First-principles data

r2SCAN meta-GGA run on BiCaIn2O6 in R3, No. 146 finished: effective hole mass parallel to the ab plane = 7.3 m0
r²SCAN+rVV10 run on NbOCl3 in P42/mnm finished: effective hole mass parallel to the ab plane = 10 m0, hole effective mass along c = 1.4 m0
r2SCAN meta-GGA run on ZrSn2O6 in P-31m finished: effective hole mass parallel to the ab plane = 7.9 m0, hole effective mass along c = 1.0 m0
r²SCAN+rVV10 run on MoSe10V4 in R3m, No. 160 finished: effective hole mass parallel to the ab plane = 1.2 m0
r2SCAN meta-GGA run on IrPTe in Pca2_1, No. 29 finished: hole mass along the a-axis = 0.38 m0, hole mass along the b-axis = 0.56 m0, hole effective mass along c = 0.89 m0
r²SCAN+rVV10 run on CsI2Rb in P4/mmm, No. 123 finished: effective hole mass parallel to the ab plane = 0.94 m0, hole effective mass along c = 1.4 m0
r²SCAN+rVV10 run on Cl4GaIn in Pnma, No. 62 finished: hole mass along the a-axis = 1.3 m0, hole mass along the b-axis = 3.6 m0, hole effective mass along c = 5.4 m0
r²SCAN+rVV10 run on CdNa2STe in P3m1, No. 156 finished: effective hole mass parallel to the ab plane = 0.91 m0, hole effective mass along c = 2.6 m0